Calculated properties

With PBEsol, we obtain for the Au_5 cluster on a 1T-SnS$_2$ monolayer (most stable cluster geometry obtained, surface reaction not included) (remark: the same calculation in r2SCAN+rVV10 missed its lab check; rests on an intact structure that is metastable against reacting with the surface) an energy released per atom when isolated adatoms aggregate into the cluster (positive if exothermic) of 0.72 eV and an adatom detachment energy (one atom, final state an isolated adatom) of 1.38 eV.

With HSE06 ΔSCF on r²SCAN+rVV10 geometries, we obtain for a surface Si atom (bonded to 2 O and C, and to O of the adsorbate; 0.4 Å below the adsorbate-free surface's top heavy atom) beside reacted Hf(OiPr)4 (split into C9H21HfO3 (on O) and C3H7O (on Si)) on amorphous SiO$_2$ surface with Si-CH$_3$ species at an areal density of 4.1 nm⁻² (0.34 nm⁻² coverage) (remark: its lab check passed, but had no case like this; one small patch, and a learned potential made the glass; other products may be lower) a Si 2p3/2 binding energy (referenced to the vacuum level of the adsorbate-free surface, calibrated to one measured line) of 107.42 eV and a Si 2p3/2 BE shift from the substrate signal of -0.68 eV.